First-principles data

Ti5Ge3 (P6_3/mcm, #193), r2SCAN-relaxed structure / HSE06 + Boltzmann transport with a constant relaxation time (remark: the same calculation in r2SCAN missed its lab check on Hall coefficients for a constant mean free path; a component's sign depends on the scattering that is assumed) / ordinary weak-field Hall coefficient at 295 K (negative if electron-like) (field along a) 3.21 ×10⁻¹⁰ m³/C / ordinary weak-field Hall coefficient at 295 K (negative if electron-like) (field along c) 12.6 ×10⁻¹⁰ m³/C / ordinary weak-field Hall coefficient at 295 K (negative if electron-like) (averaged over directions) 6.35 ×10⁻¹⁰ m³/C